First-principles data

compound; symmetry; system; functional; calculated density [g/cm³]; atomization energy per atom [eV/atom]; density of states at the Fermi level [per eV per atom]
GaCo3Nb2; P6_3/mmc; non-spin-polarized; r2SCAN meta-GGA; 9.21; 5.12; 1.19